DFT results

bare Mo(110) versus amorphous Si3N4 with 4.3 NH2 and 4.3 NH per nm², initial uptake of MoCl5 after the inhibitor 1-hexyne (100 Pa; a layer with a one-molecule gap in each cell wherever it stays), precursor at 10 Pa / transition-state theory on optB88-vdW//r2SCAN+rVV10 (no better than guessing on published processes) (remark: r2SCAN+rVV10 missed its lab check on sticking probabilities; first steps on ideal surfaces, not a film's selectivity; one patch of a glass that a learned potential made; the limits are for a further step that takes 1 s or no time; the slab has a lower form; this approach missed its lab check on selectivity; uptake on Mo(110) is rough; uptake on Si3N4 may be too high) / lower limit of log10 of the uptake rate on Mo(110) over that on Si3N4 (250 °C): -2.3 / lower limit of log10 of the uptake rate on Mo(110) over that on Si3N4 (400 °C): -5.8 / lower limit of log10 of the uptake rate on Mo(110) over that on Si3N4 (550 °C): -7.6 / upper limit of log10 of the uptake rate on Mo(110) over that on Si3N4 (250 °C): -0.4 / upper limit of log10 of the uptake rate on Mo(110) over that on Si3N4 (400 °C): -1.2 / upper limit of log10 of the uptake rate on Mo(110) over that on Si3N4 (550 °C): -1.4